First-principles data

Crystal & System & Theory & Remark & Result \\
\hline
amorphous In-Ga-Zn oxide (In:Ga:Zn = 1:3:2) & Ga atom (bonded to 5 O; 3.74 Å from the defect) at an O vacancy (charge +2; the missing O was bonded to 3 Ga; nearest metals Ga at 1.9 Å, Ga at 1.9 Å, Ga at 2.4 Å, Zn at 2.7 Å and Zn at 3.1 Å) & r2SCAN meta-GGA & such values missed their lab check; a learned potential made the glass & C_Q(⁷¹Ga) 12.8 MHz; asymmetry parameter η of the electric field gradient tensor 0.27 \\
amorphous In-Ga-Zn oxide (In:Ga:Zn = 10:1:1) & Ga atom (bonded to 5 O at 1.89 to 1.99 Å), defect-free, quenched sample 2 & r2SCAN with semicore states & such values missed their lab check; a learned potential made the glass & C_Q(⁷¹Ga) 7.8 MHz \\